According to HSE, KHCl$_{2}$ (I4/mcm) (remark: doubtful: it includes the strain energy of another functional's geometry) has a total-energy difference E − E_P21/m of -14.01 meV/atom.